{"compound": "Ti3Rh2In3", "space_group": "P-62m", "system": "Ta substituting for Ti, 1 in 9", "method": "r2SCAN+D3(BJ)", "D(E) averaged from about 0.4 eV below to about 0.4 eV above E_F [states/eV per atom]": 0.593}
{"compound": "trigonal ordered HfSb0.5As0.25P0.25", "space_group": "P-3m1, no. 164", "system": "neutral As interstitial, 32-atom host supercell", "method": "BLYP", "D(E) averaged from about 0.4 eV below to about 0.4 eV above E_F [states/eV per atom]": 0.353}
{"compound": "Fe7Al2", "space_group": "P-3m1", "system": "neutral Fe vacancy (next to 8 Fe), 36-atom cell", "method": "HISS", "D(E) averaged from about 0.4 eV below to about 0.4 eV above E_F [states/eV per atom]": 0.277, "DOS spin polarization near E_F [%]": -13.90, "total spin moment per cell [Bohr magnetons]": 72.33, "maximum spin magnetic moment on a single atom [Bohr magnetons]": 3.006}
{"compound": "B2 VRu", "space_group": "Pm-3m", "method": "HSE06", "D(E) averaged from about 0.4 eV below to about 0.4 eV above E_F [states/eV per atom]": 1.179}
{"compound": "Y6In2CO", "space_group": "Fm-3m", "system": "N substituting for O, 1 in 4", "method": "r2SCAN", "D(E) averaged from about 0.4 eV below to about 0.4 eV above E_F [states/eV per atom]": 0.377}
{"compound": "Ba6Ga5N", "space_group": "R-3c", "system": "neutral O interstitial, 24-atom cell", "method": "LDA", "remark": "doubtful: the average over energy may be far from the value at the Fermi level itself, and can even change the other way", "D(E) averaged from about 0.4 eV below to about 0.4 eV above E_F [states/eV per atom]": 0.389}
{"compound": "tetragonal C4Ta2WZr", "space_group": "I-4m2, no. 119", "system": "neutral missing Zr atom, 32-atom host supercell", "method": "PBEsol", "D(E) averaged from about 0.4 eV below to about 0.4 eV above E_F [states/eV per atom]": 0.275}
{"compound": "monoclinic Al5Ti2Zr", "space_group": "C2/m, no. 12", "system": "neutral missing Zr atom, 32-atom host supercell", "method": "HSE12", "D(E) averaged from about 0.4 eV below to about 0.4 eV above E_F [states/eV per atom]": 0.366}
{"compound": "tetragonal As5In8N3", "space_group": "I-4m2, no. 119", "system": "Te incorporated on the As sublattice (site 2 of 2), 1 out of 10", "method": "vdW-DF3-opt1", "D(E) averaged from about 0.4 eV below to about 0.4 eV above E_F [states/eV per atom]": 0.147}
{"compound": "LaIr2Al3", "space_group": "Cmcm", "system": "neutral Al interstitial, 24-atom cell", "method": "r2SCAN", "D(E) averaged from about 0.4 eV below to about 0.4 eV above E_F [states/eV per atom]": 0.398}
{"compound": "MnNiCu2", "space_group": "I4/mmm", "system": "V substituting for Mn, 1 in 9", "method": "r2SCAN+rVV10", "D(E) averaged from about 0.4 eV below to about 0.4 eV above E_F [states/eV per atom]": 0.454, "DOS spin polarization near E_F [%]": 0.64, "total spin moment per cell [Bohr magnetons]": 35.39, "maximum spin magnetic moment on a single atom [Bohr magnetons]": 3.813}
{"compound": "triclinic ordered TaW0.5Mo0.5Se4", "space_group": "P1, no. 1", "system": "As incorporated on the Se sublattice (site 7 of 8), 1 out of 16", "method": "HSE12", "remark": "doubtful: the cells may differ in a second way, such as a distortion that only some of them made, so their differences needn't come from the stated change", "D(E) averaged from about 0.4 eV below to about 0.4 eV above E_F [states/eV per atom]": 0.216}
{"compound": "monoclinic AlLaNi", "space_group": "P21/c, no. 14", "system": "Cd incorporated on the Al sublattice, 1 out of 8", "method": "r2SCAN+SOC", "D(E) averaged from about 0.4 eV below to about 0.4 eV above E_F [states/eV per atom]": 0.564}
{"compound": "InNTi2 MAX phase", "method": "r2SCAN+SOC", "D(E) averaged from about 0.4 eV below to about 0.4 eV above E_F [states/eV per atom]": 0.509}
{"compound": "trigonal Nb2PtS8Ti", "space_group": "P3m1, no. 156", "system": "neutral Pt antisite on the S site (site 5 of 8), 36-atom host supercell", "method": "GFN1-xTB (tight binding)", "D(E) averaged from about 0.4 eV below to about 0.4 eV above E_F [states/eV per atom]": 0.958}
{"compound": "tetragonal HfMo3Nb2", "space_group": "P4/mmm, no. 123", "system": "Ta incorporated on the Nb sublattice, 1 out of 8", "method": "HSE06", "D(E) averaged from about 0.4 eV below to about 0.4 eV above E_F [states/eV per atom]": 0.902}
{"compound": "tetragonal CrMnSi2Y", "space_group": "I-4m2, no. 119", "system": "neutral Y antisite on the Cr site, 25-atom host supercell", "method": "HSE06", "D(E) averaged from about 0.4 eV below to about 0.4 eV above E_F [states/eV per atom]": 0.289, "DOS spin polarization near E_F [%]": 7.94, "total spin moment per cell [Bohr magnetons]": 5.24, "maximum spin magnetic moment on a single atom [Bohr magnetons]": 3.890}
{"compound": "cubic Fe4MgMo", "space_group": "F-43m, no. 216", "system": "neutral interstitial H, 24-atom host supercell", "method": "PBEsol", "remark": "doubtful", "D(E) averaged from about 0.4 eV below to about 0.4 eV above E_F [states/eV per atom]": 0.982, "DOS spin polarization near E_F [%]": -7.45, "total spin moment per cell [Bohr magnetons]": 21.99, "maximum spin magnetic moment on a single atom [Bohr magnetons]": 1.650}
{"compound": "rhombohedral Ag2Ba4Ga", "space_group": "R-3m, no. 166", "method": "HISS", "D(E) averaged from about 0.4 eV below to about 0.4 eV above E_F [states/eV per atom]": 0.644}
{"compound": "tetragonal Al5NbRuTi", "space_group": "P4/mmm, no. 123", "method": "TPSS", "D(E) averaged from about 0.4 eV below to about 0.4 eV above E_F [states/eV per atom]": 0.650}
{"compound": "hexagonal FeGeTa", "space_group": "P63mc, no. 186", "system": "Mo incorporated on the Ta sublattice, 1 out of 12", "method": "r2SCAN", "D(E) averaged from about 0.4 eV below to about 0.4 eV above E_F [states/eV per atom]": 0.466, "DOS spin polarization near E_F [%]": -33.82, "total spin moment per cell [Bohr magnetons]": 18.61, "maximum spin magnetic moment on a single atom [Bohr magnetons]": 1.931}
{"compound": "hexagonal Sn3SrTi", "space_group": "P63/mmc, no. 194", "system": "vanadium incorporated on the Ti sublattice, 1 out of 6", "method": "HSE06", "D(E) averaged from about 0.4 eV below to about 0.4 eV above E_F [states/eV per atom]": 0.385}
{"compound": "tetragonal Ba4Ca5Sr4", "space_group": "I4/m, no. 87", "method": "r2SCAN", "D(E) averaged from about 0.4 eV below to about 0.4 eV above E_F [states/eV per atom]": 1.392}
{"compound": "tetragonal Mn4Ti3V", "space_group": "P4/mmm, no. 123", "system": "neutral Mn antisite on the vanadium site, 32-atom host supercell", "method": "HISS", "remark": "doubtful: the average over energy may be far from the value at the Fermi level itself, and can even change the other way", "D(E) averaged from about 0.4 eV below to about 0.4 eV above E_F [states/eV per atom]": 0.780}